Computed values

crystal & system & method & remark & result \\
\hline
amorphous InGaZnO4 (cooled at 3 K/ps) & Ga atom (bonded to 5 O; 2.52 Å from the defect) at interstitial H (charge +1; as a hydroxyl; nearest metals Ga at 2.5 Å, Zn at 2.7 Å, Zn at 2.7 Å, In at 2.8 Å and Zn at 2.8 Å) & DFT-r2SCAN & such values missed their lab check; a learned potential made the glass & ⁷¹Ga NMR quadrupolar coupling parameter C_Q 26.2 MHz; quadrupolar asymmetry parameter η_Q 0.57 \\
Ga₂O₃ with an amorphous structure & Ga atom (bonded to 4 O; 3.64 Å from the defect) at interstitial H (charge -1; as a hydroxyl; nearest metals Ga at 2.6 Å, Ga at 2.6 Å, Ga at 2.8 Å, Ga at 2.9 Å and Ga at 3.1 Å) & DFT-r2SCAN & such values missed their lab check; a learned potential made the glass; metals trap two of the electrons, and in HSE06 such forms are almost never as stable as charge +1; includes a lasting rearrangement of the glass & ⁷¹Ga NMR quadrupolar coupling parameter C_Q -20.5 MHz; quadrupolar asymmetry parameter η_Q 0.46 \\
amorphous multicomponent oxide with In, Ga and Zn cations in a mole ratio of 1:1:2 & Ga atom (bonded to 4 O; 3.70 Å from the defect) at an O vacancy holding one H (charge +1; as H on metal; the missing O was bonded to 2 Ga and 1 Zn; nearest metals Ga at 1.8 Å, Ga at 2.1 Å, Ga at 3.2 Å, Zn at 3.4 Å and Zn at 3.4 Å) & DFT-r2SCAN & such values missed their lab check; a learned potential made the glass; includes a lasting rearrangement of the glass & ⁷¹Ga NMR quadrupolar coupling parameter C_Q 10.0 MHz; quadrupolar asymmetry parameter η_Q 0.52 \\
amorphous In-Ga mixed oxide with a molar In-to-Ga ratio of 2:1 & Ga atom (bonded to 4 O; 3.02 Å from the defect) at interstitial H (charge +1; as a hydroxyl; nearest metals Ga at 2.4 Å, In at 2.7 Å, Ga at 2.8 Å, Ga at 3.0 Å and In at 3.2 Å) & DFT-r2SCAN & such values missed their lab check; a learned potential made the glass & ⁷¹Ga NMR quadrupolar coupling parameter C_Q 10.3 MHz; quadrupolar asymmetry parameter η_Q 0.82 \\
amorphous In-Ga mixed oxide with a molar In-to-Ga ratio of 1:1 & Ga atom (bonded to 5 O at 1.85 to 2.34 Å), defect-free quenched configuration #2 & HSE06 on r2SCAN geometries & such values missed their lab check; a learned potential made the glass & ⁷¹Ga NMR quadrupolar coupling parameter C_Q 13.9 MHz \\
amorphous multicomponent oxide with In, Ga and Zn cations in a mole ratio of 2:1:1 & Ga atom (bonded to 4 O; 3.22 Å from the defect) at an O vacancy holding one H (charge -1; as H on metal; the missing O was bonded to 2 In and 1 Ga; nearest metals Ga at 1.5 Å, In at 1.7 Å, In at 2.3 Å, Ga at 3.8 Å and In at 3.9 Å) & DFT-r2SCAN & such values missed their lab check; a learned potential made the glass; metals trap two of the electrons, and in HSE06 such forms are almost never as stable as charge +1 & ⁷¹Ga NMR quadrupolar coupling parameter C_Q 17.1 MHz; quadrupolar asymmetry parameter η_Q 0.87 \\
amorphous multicomponent oxide with In, Ga and Zn cations in a mole ratio of 1:1:4 & Ga atom (bonded to 4 O; to 5 O without the defect; 2.28 Å from the defect) at an O vacancy (charge +2; the missing O was bonded to 1 In, 1 Ga and 2 Zn; nearest metals Zn at 1.7 Å, Zn at 2.1 Å, Ga at 2.3 Å, In at 2.7 Å and Zn at 3.1 Å) & LAK on r2SCAN geometries & such values missed their lab check; a learned potential made the glass; the sign means little, as η is near 1 & ⁷¹Ga NMR quadrupolar coupling parameter C_Q -20.8 MHz \\
amorphous multicomponent oxide with In, Ga and Zn cations in a mole ratio of 1:3:2 & Ga atom (neighbours O at 1.81, 1.83 and 1.88 Å; H at 1.56 Å; nearest metal Ga at 3.02 Å; 1.56 Å from the defect) at an O vacancy holding one H (charge +1; as H on metal; the missing O was bonded to 2 Ga and 1 Zn; nearest metals Ga at 1.7 Å, Zn at 1.9 Å, Ga at 2.1 Å, Ga at 2.9 Å and In at 3.5 Å) & HSE06 on r2SCAN geometries & such values missed their lab check; a learned potential made the glass & ⁷¹Ga NMR quadrupolar coupling parameter C_Q -15.5 MHz; quadrupolar asymmetry parameter η_Q 0.70 \\
amorphous In-Ga mixed oxide with a molar In-to-Ga ratio of 1:2 & Ga atom (bonded to 5 O at 1.89 to 2.02 Å), defect-free quenched configuration #1 & HSE06 on r2SCAN geometries & such values missed their lab check; a learned potential made the glass & ⁷¹Ga NMR quadrupolar coupling parameter C_Q 17.4 MHz \\
amorphous multicomponent oxide with In, Ga and Zn cations in a mole ratio of 4:1:1 & Ga atom (bonded to 5 O; 3.87 Å from the defect) at an O vacancy holding one H (charge -1; as H on metal; the missing O was bonded to 3 In and 1 Ga; nearest metals In at 1.6 Å, In at 1.7 Å, In at 2.5 Å, In at 3.3 Å and In at 3.4 Å) & HSE06 on r2SCAN geometries & such values missed their lab check; a learned potential made the glass; it may ionize in a larger cell; metals trap two of the electrons, and in HSE06 such forms are almost never as stable as charge +1 & ⁷¹Ga NMR quadrupolar coupling parameter C_Q 14.7 MHz \\
amorphous Ga-Zn mixed oxide with a molar Ga-to-Zn ratio of 1:2 & Ga atom (neighbours O at 1.80, 1.85, 1.85 and 1.87 Å; nearest metal Ga at 2.93 Å; 3.14 Å from the defect) at interstitial H (charge +1; as a hydroxyl; nearest metals Zn at 2.3 Å, Ga at 2.4 Å, Ga at 2.8 Å, Zn at 3.0 Å and Zn at 3.1 Å) & HSE06 on r2SCAN geometries & such values missed their lab check; a learned potential made the glass; includes a lasting rearrangement of the glass; the sign means little, as η is near 1 & ⁷¹Ga NMR quadrupolar coupling parameter C_Q 9.8 MHz; quadrupolar asymmetry parameter η_Q 0.90 \\
amorphous multicomponent oxide with In, Ga and Zn cations in a mole ratio of 1:2:1 & Ga atom (bonded to 5 O; to 4 O without the defect; 1.94 Å from the defect) at an O vacancy (charge +2; the missing O was bonded to 1 In and 2 Ga; nearest metals In at 1.8 Å, Ga at 1.9 Å, Ga at 2.2 Å, Ga at 3.5 Å and Zn at 3.7 Å) & DFT-r2SCAN & such values missed their lab check; a learned potential made the glass; includes a lasting rearrangement of the glass & ⁷¹Ga NMR quadrupolar coupling parameter C_Q 19.6 MHz; quadrupolar asymmetry parameter η_Q 0.30 \\